First-principles data

MPB, on r2SCAN with the gap of HSE06 gives LaCuTe2 [P21/c] a minimum waveguide pitch (two guides, λ = 1310 nm) of 854 nm.
MPB, on r2SCAN+rVV10 with the gap of HSE06 gives Mg2Ga2Se2S3 [No. 164] a minimum waveguide pitch (two guides, λ = 1310 nm) of 1482 nm.
MPB, on r2SCAN with the gap of HSE06 predicts that HgBeSe2 [I-42d] has a minimum waveguide pitch (two guides, λ = 1310 nm) of 1141 nm.
MPB, on r2SCAN with the gap of HSE06 predicts that chalcopyrite CuInS2 has a minimum waveguide pitch (two guides, λ = 1310 nm) of 1130 nm.
MPB, on r2SCAN+rVV10 with the gap of HSE06 gives MgGaH5 [No. 62] a minimum waveguide pitch (two guides, λ = 1310 nm) of 2871 nm.
MPB, on r2SCAN+rVV10 with the gap of HSE06 gives Mg2Ga2S5 [No. 164] a minimum waveguide pitch (two guides, λ = 1310 nm) of 1559 nm.
MPB, on r2SCAN with the gap of HSE06 predicts that Sr3As4 [No. 43] has a minimum waveguide pitch (two guides, λ = 1310 nm) of 873 nm.
MPB, on r2SCAN with the gap of HSE06 predicts that In2(CN2)3 [No. 167] has a minimum waveguide pitch (two guides, λ = 1310 nm) of 1708 nm.
MPB, on r2SCAN+rVV10 with the gap of HSE06 gives MgZn2Se3 [No. 9] a minimum waveguide pitch (two guides, λ = 1310 nm) of 1559 nm.
MPB, on r2SCAN with the gap of HSE06 predicts that Mg2AuInS4 [Cm] has a minimum waveguide pitch (two guides, λ = 1310 nm) of 1496 nm.
MPB, on r2SCAN with the gap of HSE06 gives AgAlSeS [No. 24] a minimum waveguide pitch (two guides, λ = 1310 nm) of 1528 nm.
MPB, on r2SCAN with the gap of HSE06 gives LaCuS2 [No. 14] a minimum waveguide pitch (two guides, λ = 1310 nm) of 1148 nm.
MPB, on r2SCAN with the gap of HSE06 gives Sc2SnTe4 [No. 62] a minimum waveguide pitch (two guides, λ = 1310 nm) of 799 nm.
MPB, on r2SCAN with the gap of HSE06 gives MgB9N [R-3m] a minimum waveguide pitch (two guides, λ = 1310 nm) of 1254 nm.
MPB, on r2SCAN with the gap of HSE06 gives AuInSe2 [No. 121] a minimum waveguide pitch (two guides, λ = 1310 nm) of 1271 nm.
MPB, on r2SCAN with the gap of HSE06 gives SrBe2N2 [No. 140] a minimum waveguide pitch (two guides, λ = 1310 nm) of 1870 nm.